Simulation summary

We ran transition-state theory on optB88-vdW//r2SCAN+rVV10 (no better than guessing on published processes) on the initial uptake of tricarbonyl(2,3-dimethylbutadiene)ruthenium with no inhibitor on bare Ru(0001) vs. amorphous Al2O3 with 7.2 F per nm² (precursor at 10 Pa) (remark: r2SCAN+rVV10 missed its lab check on sticking probabilities; first steps on ideal surfaces, not a film's selectivity; one patch of a glass that a learned potential made; the limits are for a further step that takes 1 s or no time; the slab has a lower form; this approach missed its lab check on selectivity; uptake on Ru(0001) may be too high) and found that its log10(r_Ru(0001) / rF-Al2O3), lower limit, at 150 °C is 0.0 and its upper limit of log10 of the uptake rate on Ru(0001) over that on fluorinated Al2O3 at 150 °C is 7.6. We ran rev-vdW-DF2//r2SCAN+rVV10 on the reaction [C4H9S]* + Hf(MeCp)2Me2 → Me* + [C4H9S]Hf(MeCp)2Me (Hf(MeCp)2Me2 = dimethylbis(methylcyclopentadienyl)hafnium) at a full inhibitor layer of butanethiol (bound by BuSH → C4H9S* + ½ H2; 5.7 per nm²), less one molecule per cell, on clean Ru(0001) surface (1.57 nm² cell) (remark: not checked against measurements; from a constrained structure, not a true saddle) and found that its saddle-point energy relative to the isolated reactants is 4.20 eV and its energy barrier with respect to the adsorbed state is 4.83 eV. When bis(ethylcyclopentadienyl)ruthenium adsorbed on a full inhibitor layer of phenylphosphonic acid (bound by PhPO3H2 → PC6H6O3* + ½ H2; 4.5 per nm²) on bare TiN(100) surface (1.78 nm² cell) is calculated with r2SCAN+rVV10 (remark: its electronic state is in doubt), the shortest H(molecule)–H(inhibitor) distance is 2.16 Å, the height of the precursor Ru atom above the topmost heavy atom of the undisturbed layer is 3.3 Å and the Bader net charge of the adsorbate is 0.00 e. We ran transition-state theory on r2SCAN+rVV10 on the reaction Cl* + Hf(NMe2)4 → NMe2* + HfCl(NMe2)3 (Hf(NMe2)4 = tetrakis(dimethylamido)hafnium) on Cl-terminated monoclinic HfO2(-111) (2.3 terminal and 6.9 bridging Cl nm⁻²) (1.31 nm² cell, gas at 10 Pa) (remark: this method missed its lab check on sticking probabilities; a lower path may exist; includes the strain of a crowded layer) and found that its log10 of net reaction events per site per second at 150 °C, disregarding competing reactions is -15.6, its log10 of net reaction events per site per second at 250 °C, disregarding competing reactions is -13.7, its log10 of net reaction events per site per second at 350 °C, disregarding competing reactions is -12.4 and its log10 of net reaction events per site per second at 450 °C, disregarding competing reactions is -11.5.